First-principles data

the gas-phase reaction Al(CH3)BrCl → AlBr + CH3Cl was studied in rev-vdW-DF2//PBE0-D3(BJ) (remark: not checked against measurements), where its heat of reaction, ΔH, at 298 K equals 266.2 kJ mol⁻¹. Within DFT (PBEsol), GaN (wurtzite), Mg content 8.33% and Hf content 8.33% of cation sites ((0001) growth plane, 0% biaxial strain, disorder represented by a single quasi-random Ga40Mg4Hf4N48 supercell) (remark: not checked against measurements) is found to have a c-axis longitudinal speed of sound under open-circuit conditions of 7.11 km s⁻¹. Within DFT (r2SCAN), the F_{O}–Ge_{Zr} center in monoclinic O2Zr [P21/c] (charge state -1, at the O site coordinated by 3 Zr at 2.05–2.16 Å) (remark: such values missed their lab check) is found to have an initial-state O 1s core-level binding-energy shift relative to the perfect crystal (single atom 5.0 Å from the defect center, lower value of the 2 inequivalent sites at that distance) of -0.31 eV and an initial-state chemical shift of the oxygen 1s binding energy, referenced to the perfect lattice, for the atom with the higher value of 2 distinct kinds lying 5.0 Å from the centre of the defect of -0.25 eV. SiHI2* → SiI2* + H* on Si-terminated TiSi(210) (b < c < a) was studied in RPBE//rev-vdW-DF2 (remark: a bond is so stretched that an adsorbate may be little more than its pieces; the barrier may be far too high, as the path may not begin at the reactant's lowest pose), where its activation barrier relative to the adsorbed reactant equals 0.48 eV. the gas-phase ion-pair formation e⁻ + AlMe2(CH2tBu) → AlMe2⁻ + CH2tBu⁺ (rearranged) + e⁻ was studied in r2SCAN-D4//ωB97X-D3(BJ) (remark: not checked against measurements), where its thermodynamic threshold energy at 0 K equals 8.83 eV. the vapor-phase elimination of atomic Br from TeHBr to give TeH was studied in CCSD(T)//ωB97X-D3(BJ) (remark: not checked against measurements), where its 0 K bond dissociation energy equals 1.98 eV. Within DFT (r2SCAN), an In atom (bonded to 5 O; 3.13 Å from the defect) at interstitial H (charge -1; as H on metal; nearest metals Zn at 1.6 Å, In at 1.9 Å, In at 2.4 Å, In at 3.1 Å and In at 3.2 Å) in amorphous In-Ga-Zn-O (In:Ga:Zn = 4:2:3) (remark: such values missed their lab check, which had only other elements; a learned potential made the glass; usually not the lowest form at this charge; includes a lasting rearrangement of the glass) is found to have a C_Q(¹¹⁵In) of 136 MHz and an EFG tensor asymmetry of 0.44. Within r2SCAN on r2SCAN+rVV10 geometries, a surface Ti atom (bonded to H and 7 Si, and to C of the adsorbate; level with the adsorbate-free surface's top heavy atom) beside intact adsorbed SiMe3(NHSiMe3) on TiSi2(001) (Strukturbericht C54, clean surface) (surface concentration Γ = 0.64 nm⁻²) (remark: the thin slab distorts; the surface is metastable, as it has a lower form; a bond of the surface opens) is found to have a Bader atomic charge q(Ti) in the electronic ground state of 1.26 e and a Bader charge of Ti with the core hole (hole charge included) of 0.85 e.